Crystal, Space group, Functional, Remark, Formation energy per atom [eV per atom], experiment
CaK2S4Sn, P2/m, DFT (r2SCAN), -, -1.4, -
CuIn3IrTi3, P-6, hybrid DFT (HSE06), -, -0.4, -
Au4Cs2KRbSe4, Imm2, vdW-DF3-opt2, doubtful: it includes the strain energy of another functional's geometry, -0.7, -
PdCu4Sb, F-43m, DFT (r2SCAN), -, 0.0, -
SeTe5Zn6, P3m1, hybrid DFT (HSE06), -, -0.6, -
Pb3Se5TeZn3, P3m1, r2SCAN+SOC, -, -0.5, -
SSe3Sn8Te4, R-3m, DFT (r2SCAN), -, -0.3, -
LiLa2RuO6, C2/m, BLYP, not the ground state; doubtful: it includes the strain energy of another functional's geometry, -2.7, -
AlTi, P4/mmm, DFT (r2SCAN), -, -0.1, "AlTi (L10 (γ), P4/mmm): formation enthalpy -75.3 kJ/mol (298 K)"
CLiSc, F-43m, hybrid DFT (HSE06), doubtful: it includes the strain energy of another functional's geometry, -0.4, -
MgO4Sc2, Cmcm, DFT-LDA, doubtful: it includes the strain energy of another functional's geometry, -3.8, -
Cu3Si2, R-3m, RPA@r2SCAN, -, 0.2, -
B2LaORh2, I4/mmm, DFT-LDA, doubtful: it includes the strain energy of another functional's geometry, -1.3, -
AgAs2Se2Tl3, P-4m2, PET-OMAD-S (machine-learned potential), -, 0.0, -
Sn7Ge6Pb3, Pm, DFT (r2SCAN), -, 0.1, -
La2Lu2S4SeTe, C2, r2SCAN+D4+SOC, -, -2.3, -